DFT results

Hf$_2$Ga$_2$Al (100) (space group Fdd2), thickness t = 11.6 Å; HSE03 (remark: doubtful: it includes the strain energy of another functional's geometry); E$_{surf}$: 1.7 J/m2
Sc$_6$Ru$_5$Ge (001) (space group Immm), thickness t = 6.7 Å; DFT-r2SCAN; E$_{surf}$: 2.3 J/m2
CsZnI$_3$ (001) (space group C2/m), thickness t = 12.3 Å; DFT-HSE06; E$_{surf}$: 0.0 J/m2
Al$_5$Si (10$\bar{1}$0) (space group P$\bar{6}$2m), thickness t = 8.4 Å; DFT-r2SCAN; E$_{surf}$: 1.0 J/m2
CdSn$_5$Se$_6$ (010) (space group C2/m), thickness t = 18.8 Å; DFT (LDA) (remark: doubtful: it includes the strain energy of another functional's geometry); E$_{surf}$: 0.5 J/m2
CdHg$_3$S$_2$Te$_2$ (11$\bar{2}$0) (space group R3m), thickness t = 10.9 Å; DFT-r2SCAN; E$_{surf}$: 0.1 J/m2
MnSbSe$_2$Br (010) (space group Pnma), thickness t = 7.9 Å; DFT (LDA) (remark: not the ground state; doubtful: it includes the strain energy of another functional's geometry); E$_{surf}$: 0.5 J/m2
MgLaSn (100) (space group P4/nmm), thickness t = 9.2 Å; r2SCAN+SOC; E$_{surf}$: 1.0 J/m2
Pd$_8$SbP$_2$ (100) (space group C2/m), thickness t = 10.6 Å; HSEsol (remark: doubtful: it includes the strain energy of another functional's geometry); E$_{surf}$: 1.3 J/m2
ZrRh$_8$Sb$_2$ (001) (space group Immm), thickness t = 18.2 Å; SG4 (remark: doubtful: it includes the strain energy of another functional's geometry); E$_{surf}$: 2.1 J/m2
CoPt$_2$ (001) (space group I4$_1$/amd), thickness t = 22.9 Å; DFT-r2SCAN; E$_{surf}$: 2.3 J/m2
Pb6S5 (space group C2/m), (110) surface, 5.9 Å film; DFT-r2SCAN; E$_{surf}$: 0.3 J/m2
VPt (space group P4/mmm), (110) surface, 13.2 Å film; WC (remark: doubtful: it includes the strain energy of another functional's geometry); E$_{surf}$: 3.0 J/m2
Pb$_3$O$_4$ (lead(II,IV) oxide) (space group Pbam), (100) slab, thickness t = 6.8 Å; DFT-r2SCAN; E$_{surf}$: 0.3 J/m2
Ti5AlPb2 (space group I4/mcm), (101) surface, 11.6 Å film; WC (remark: doubtful: it includes the strain energy of another functional's geometry); E$_{surf}$: 1.7 J/m2
IrRh$_4$ (110) (space group I4/m), thickness t = 4.2 Å; DFT-HSE06 (remark: doubtful: it includes the strain energy of another functional's geometry); E$_{surf}$: 2.8 J/m2
Hf4GaSnN2 (space group P-6m2), (11-20) surface, 4.8 Å film; DFT-PBEsol; E$_{surf}$: 1.9 J/m2
LaYNiCu (010) (space group Amm2), thickness t = 3.8 Å; DFT (LDA) (remark: doubtful: it includes the strain energy of another functional's geometry); E$_{surf}$: 1.2 J/m2
ThCuPO (100) (space group P4/nmm), thickness t = 3.9 Å; DFT-PBEsol; E$_{surf}$: 1.4 J/m2
La$_2$RhSn$_4$ (010) (space group Amm2), thickness t = 9.2 Å; PET-MAD-S 1.6 (machine-learned potential); E$_{surf}$: 1.0 J/m2
TaIrSi (001) (space group Pnma), thickness t = 7.3 Å; DFT-r2SCAN; E$_{surf}$: 3.0 J/m2
Ti2RuAl3 (space group P63/mmc), (10-10) surface, 13.2 Å film; MACE-MPA-0 (machine-learned potential); E$_{surf}$: 1.6 J/m2
SnPtO$_4$ (110) (space group I4$_1$md), thickness t = 4.6 Å; DFT (LDA) (remark: doubtful: it includes the strain energy of another functional's geometry); E$_{surf}$: 1.8 J/m2
Nb$_2$CN (11$\bar{2}$0) (space group P3m1), thickness t = 4.6 Å; r2SCAN+SOC (remark: doubtful: it includes the strain energy of another functional's geometry); E$_{surf}$: 2.8 J/m2
IrPtSi (110) (space group F$\bar{4}$3m), thickness t = 11.9 Å; DFT-r2SCAN; E$_{surf}$: 2.2 J/m2
FeSeS (010) (space group P2$_1$/c), thickness t = 13.8 Å; DFT-PBEsol; E$_{surf}$: 1.4 J/m2
ZrCoSi (010) (space group Pnma), thickness t = 5.7 Å; DFT-PBEsol; E$_{surf}$: 2.6 J/m2
Sc$_2$PdAg (110) (space group Fm$\bar{3}$m), thickness t = 4.7 Å; rev-vdW-DF2 (remark: doubtful: it includes the strain energy of another functional's geometry); E$_{surf}$: 1.3 J/m2
ZnVO$_3$ (100) (space group Pnma), thickness t = 5.1 Å; r2SCAN+D3(BJ); E$_{surf}$: 1.3 J/m2
ZrSi2 (space group Cmcm), (100) surface, 5.5 Å film; HSE12s (remark: doubtful: it includes the strain energy of another functional's geometry); E$_{surf}$: 2.2 J/m2
Zn$_2$Al$_3$ (0001) (space group P$\bar{3}$m1), thickness t = 11.5 Å; DFT-HSE06 (remark: doubtful: it includes the strain energy of another functional's geometry); E$_{surf}$: 0.7 J/m2
Ta$_3$Nb$_3$Pt$_2$ (10$\bar{1}$0) (space group R32), thickness t = 4.2 Å; HSE03 (remark: doubtful: it includes the strain energy of another functional's geometry); E$_{surf}$: 2.8 J/m2